Calculated properties

Within r²SCAN+rVV10, the (001) surface of CrRu3 (Pmmn) (13.8 Å film) is found to have a DOS near E$_{F}$ (about ±0.2 eV) of 0.901 states/eV per atom.
TiHf$_{3}$C$_{3}$N (No. 38) was studied in GGA-PBEsol, where its average volume per atom equals 11 A^3/atom.